Simulation summary

HSE06 run on near-interface C_Si defect in SiO₂/4H-SiC(11-20), 0.9 Å into the 4H-SiC from interface 1, at a site bonded to 3 C + 1 O (remark: one site in one model) finished: net spin moment (charge state +2) = 0.00 μB, length of the C atom's shortest bond, to O (charge state +2) = 1.297 Å, intrinsic atomic orbital (IAO) charge of the C atom (charge state +2) = 0.40 e
HISS run on V_O defect in the interface region of GeO₂ on Ge(001), 1.9 Å into the amorphous GeO2 from interface 1, total charge 0, reaction: Ge-Ge + H2O → Ge-OH + H-Ge (remark: one path at one site in one model; may include a change elsewhere in the stack; more than one step, with one saddle converged; not checked against measurements) finished: forward barrier = 1.95 eV
PBEsol on r²SCAN geometries run on NbC (space group Fm-3m), Pt migration by the vacancy mechanism, on C's site, paired with a vacancy of C (remark: the same calculation in r2SCAN missed its lab check; the ideal crystal is unstable in this method) finished: activation energy of diffusion at a fixed vacancy concentration = 3.05 eV
r²SCAN+rVV10//rev-vdW-DF2 run on adsorbed Al(CH₃)₂Cl on the aluminum-terminated (110) surface of Al₃Ti already bearing 3.6 CH₃CH(CH₃)O per square nanometer, 1.4 nm² cell (remark: the same calculation in rev-vdW-DF2 missed its lab check on clean surfaces; the layer rearranges into a higher form than its reference, and a lower one may exist; an adsorbed state may be short-lived) finished: adsorption energy (negative if bound) = -1.08 eV
HSE06 ΔSCF on r²SCAN geometries run on amorphous In-Ga-Zn oxide (In:Ga:Zn = 3:1:1), metal atom (of those within 4 Å) whose 1s level changes most at an O vacancy (charge +2) (remark: not checked against measurements; a learned potential made the glass; some sites aren't minima in HSE06; some sites include a lasting rearrangement of the glass) finished: scatter (1σ) of the core-level In 3d binding-energy shift (over 23 sites where that is In) = 0.30 eV
HISS run on an O vacancy near the interface of amorphous Al2O3 on amorphous SiO2, 0.5 Å into the amorphous SiO2 from interface 1, total charge +2, reaction: H in the O vacancy + H on a nearby anion → the vacancy + H2 (remark: one path at one site in one model; an end point may not be fully relaxed; the products have a lower arrangement; not checked against measurements) finished: reverse barrier = 0.30 eV, reaction energy (final less initial state) = 1.26 eV
LDA run on 8-formula-unit perovskite BaZrO₃ cell containing 2 La in place of Ba and 1 vacant Ba site, lowest arrangement found, stress-free, space group Pm, pseudocubic axes a ≤ b ≤ c (remark: not checked against measurements) finished: lattice constant a = 4.097 Å, lattice constant b = 4.102 Å, lattice constant c = 4.119 Å, volume per formula unit = 69.23 Å³, mean bond angle at the anions that join octahedra = 162.5 degrees, largest deviation of a cell angle from 90° = 0.1 degrees
HSE06 ΔSCF on r²SCAN+rVV10 geometries run on AlN(0001), with OH on three in four of the top Al atoms and H2O on the rest, surface O atom (bonded to 2 H and Al; donating an H bond to Cl, donating an H bond to O; level with the adsorbate-free surface's top heavy atom) beside intact adsorbed ZrCl4, coverage 1.00 per nm² (remark: its lab check passed, but had no case like this; the slab has an unscreened polarization field; the surface is metastable, as it has a lower form; partly dissociated, with a bond stretched by over 18%; the slab's own field lowers the top's lines by roughly 0.55 eV against the substrate's; a bond of the surface opens) finished: core-level O 1s binding energy (from the vacuum level of the adsorbate-free surface, calibrated to one measured line) = 538.08 eV
HSE06 on r²SCAN geometries run on gallium zinc oxide (amorphous, 1 Ga per 1 Zn), Zn atom (bonded to 4 O; to 5 O without the defect; 2.30 Å from the defect) at an O vacancy holding one H (charge +1; as H on metal; the missing O was bonded to 1 Ga and 2 Zn; nearest metals Zn at 2.0 Å, Ga at 2.1 Å, Zn at 2.3 Å, Ga at 2.9 Å and Ga at 3.2 Å) (remark: such values missed their lab check; a learned potential made the glass) finished: quadrupole coupling C_Q of ⁶⁷Zn = 15.0 MHz
r2SCAN run on cubic Al₃GaP₄ (space group P-43m), As incorporated on the P sublattice, an ordered alloy finished: Bader charge of the As atom (defect charge 0) = -1.78 e
rev-vdW-DF2 run on the reaction SiH3N(CH3)2* → SiH2N(CH3)2* + H* on Co/Si-terminated CoSi(100) precovered with 0.6 iPr-dad per nm², 1.56 nm² cell, iPr-dad: 1,4-diisopropyl-1,4-diazabutadiene (remark: this method missed its lab check on clean surfaces' barriers; the clean surface's cell may differ in width) finished: energy of the transition state less that on the clean surface, both relative to the gas = 0.05 eV
DD-PBE0 on HSE06 geometries run on alpha-alumina, Ga incorporated on the Al sublattice complexed with interstitial Cu, charge +3, spin 1, about C1 symmetry, nucleus: O with 1 Cu at 1.90 Å, 3 Al at 1.90 to 2.11 Å and 1 Ga at 2.20 Å, 1.9 Å from the atom with the most spin finished: isotropic ¹⁷O hyperfine coupling a = -19.7 MHz, axial ¹⁷O hyperfine coupling b (A∥ = a + 2b) = -15.3 MHz, quadrupole coupling eQVzz/h of ¹⁷O = -3.57 MHz, net spin on the atom (in its Voronoi cell) = 0.160 electrons
r²SCAN+rVV10 run on isolated (0001)-oriented La₂O₃ film with 6 cation layers, taken from the hexagonal P-3m1 structure, indexed on a 3.9 × 3.9 × 6.1 Å cell, 2×2 cell, bare, doped with 1 Al for La per 53 Å² cell, dopants in the second cation layer (remark: not checked against measurements; the k-mesh can miss a band edge) finished: ionisation energy (face near the dopants) = 5.71 eV, ionisation energy (far face) = 5.10 eV, electron affinity (face near the dopants) = 1.91 eV, electron affinity (far face) = 1.29 eV, calculated band gap (counting any surface states) = 3.80 eV
r²SCAN+rVV10 on r²SCAN geometries run on interstitial Rh in amorphous TiO₂, Fermi level at mid-gap (remark: not checked against measurements; a learned potential made the glass) finished: most stable charge state = 3 e
ωB97M-V//r²SCAN+rVV10 run on YF₃(010) with a single YF₃ unit added, reaction Y(hfac)2* + F* → YF(hfac)2(g) at the added Y atom (originally bonded to 6 F), 1.66 nm² cell (remark: not checked against measurements) finished: desorption energy of the etch product = 2.90 eV
r²SCAN molecular dynamics run on a-SiO₂ surface at a free OH coverage of 1.4 per nm², one impact of a neutral 25 eV Cl atom, incident along the normal, on a line that passes 0.34 Å from O 0.6 Å below the top and 1.46 Å from Si 1.2 Å below the top, slab at 0 K (remark: one trajectory, not a mean; a learned potential made the glass) finished: closest approach of the projectile to any H atom = 2.64 Å, closest approach of the projectile to any O atom = 1.37 Å, closest approach of the projectile to any Si atom = 1.88 Å, greatest recoil energy of any of the slab's O atoms = 13.01 eV, greatest recoil energy of any of the slab's Si atoms = 1.35 eV, greatest recoil energy of any of the slab's H atoms = 0.32 eV